## HfRh2Ga (I4/mmm)
PBEsol results
resistivity at 300 K: 13.9 μΩ cm